Within transition-state theory on ωB97M-V//r²SCAN+rVV10, the reaction [C2H3O2]* + Zr(NMe2)4 → NMe2* + [C2H3O2]Zr(NMe2)3 (Zr(NMe2)4 = tetrakis(dimethylamido)zirconium) at a full inhibitor layer of acetic acid (bound by AcOH + OH* → C2H3O2* + H2O; 3.4 per nm²), less one molecule per cell, on OH-terminated amorphous SiO2 (4.1 OH nm⁻²) (1.45 nm² cell, gas at 10 Pa) (remark: not checked against measurements; an unconfirmed saddle; one patch of a glass that a learned potential made; the slab has a lower form; with estimated vibrations) is found to have a common logarithm of the net per-site reaction rate in s⁻¹ at 150 °C, competition from other reactions ignored of 4.0, a common logarithm of the net per-site reaction rate in s⁻¹ at 250 °C, competition from other reactions ignored of 2.6 and a common logarithm of the net per-site reaction rate in s⁻¹ at 350 °C, competition from other reactions ignored of 1.4.